We ran r2SCAN+rVV10 on Zr2SeS (P-3m1, #164) and found that its density of states within about 0.4 eV of the Fermi level is 0.385 states/eV per atom.

When Fe2Co2Al3Si (P4/mmm) (P4/mmm order with 8% unlike pairs) is calculated with PBEsol, the density of states within about 0.4 eV of the Fermi level is 0.745 states/eV per atom, the spin polarisation near the Fermi level is -21.20 % and the largest spin moment on one atom is 0.465 μB.

We ran PBEsol on YMn2Co2 (I4/mmm, #139) (+1% equibiaxial strain in (110), other strain components zero) (remark: doubtful) and found that its density of states within about 0.4 eV of the Fermi level is 0.935 states/eV per atom, its largest spin moment on one atom is 2.619 μB, its energy relative to the unstrained cell is 2.462 meV/atom and its mean in-plane stress, positive in tension is 2.865 GPa.

When Hf3O (R32, #155) is calculated with PBEsol, the density of states within about 0.4 eV of the Fermi level is 0.500 states/eV per atom.

We ran HISS+SOC on Sc6Zr3SO2 (C2/m, #12) (under +2.25% shear between [001] and [010]) and found that its density of states within about 0.4 eV of the Fermi level is 0.554 states/eV per atom.

When TiNb3S4Se4 (P3m1) is calculated with LDA, the density of states within about 0.4 eV of the Fermi level is 0.649 states/eV per atom and the largest spin moment on one atom is 0.000 μB.

We ran mBEEF on Hf5In11 (P4mm) (on the lattice of Ti5In11) and found that its density of states within about 0.4 eV of the Fermi level is 0.358 states/eV per atom.

When In3B3N4As2 (Amm2, #38) is calculated with r2SCAN+rVV10 (remark: doubtful), the density of states within about 0.4 eV of the Fermi level is 0.173 states/eV per atom.